Computed values

[PBEsol+D3(BJ)] ordered Al2S1.5Se1.5 (space group P2/m), +0.75% uniaxial strain along [100]: mean electron mass = 0.29 m_e
[PBEsol+D3(BJ)] InGa3S4 (space group P3m1): mean electron mass = 0.17 m_e
[GFN1-xTB (tight binding)] MoW3S6Se2 (space group P3m1), +3% uniaxial strain along [11-20]: mean electron mass = 0.83 m_e
[DFT-PBE] chalcopyrite CdSiAs2, +1.5% biaxial strain in the (001) plane (remark: doubtful: the gap is so narrow that the bands may be inverted): mean electron mass = 0.03 m_e
[DFT (LDA)] cristobalite-type BPO4 (space group I-4): mean electron mass = 0.66 m_e
[DFT-r2SCAN] cubic SnMg2, at 1.5 GPa (remark: doubtful: the gap is so narrow that the bands may be inverted): mean electron mass = 0.21 m_e; vs lab value: SnMg2 (antifluorite, Fm-3m) at ambient pressure: electron mass 0.37 m_e (density-of-states)
[DFT-PBEsol] cubic SnSrO3 (space group Pm-3m): mean electron mass = 0.19 m_e
[DFT-PBE] NbTaO5 (space group Cm), -1.5% biaxial strain in the (001) plane: mean electron mass = 0.81 m_e
[DFT-r2SCAN] Mg4GeSiO8 (space group C2/m): mean electron mass = 0.36 m_e
[DFT-PBEsol] TiZrSn2O6 (space group P4mm): mean electron mass = 0.32 m_e
[LAK] InAlO3, sheet: mean electron mass = 0.48 m_e
[DFT-PBE] AgRhCs4C4 (space group P-3m1): mean electron mass = 0.52 m_e